First-principles data

Crystal  System  Method  ΔE_mix vs. isostructural 2D TiPt2S2Se4 and 2D TiPt2Te2Se4 [meV atom⁻¹]
TiPt2TeSSe4  two-dimensional (2D) nanosheet  PET-OMat-S (machine-learned potential)  42.22